First-principles data

FeTi2V3 (R-3m)
functional: MACE-MPA-0 (machine-learned potential)
remark: doubtful: it relaxed to a cell whose proportions differ from the given one's by over 8%
bulk modulus: 151 GPa

ordered Ba0.75Ca0.25O (Pm-3m)
functional: HSE06
bulk modulus: 81 GPa

Bi2SeO6 (Ccce)
functional: SevenNet-0 (machine-learned potential)
bulk modulus: 100 GPa

InScSr (P4/nmm)
functional: PBEsol
bulk modulus: 36 GPa

Hf3OZn (Cmcm)
functional: PBEsol
bulk modulus: 160 GPa

PdSrTe (I4_1md)
functional: PBEsol
bulk modulus: 63 GPa

Hf6NO (P-31c)
functional: PBEsol
bulk modulus: 160 GPa

ZrMnGe (I4/mmm)
functional: PET-OMat-S (machine-learned potential)
bulk modulus: 125 GPa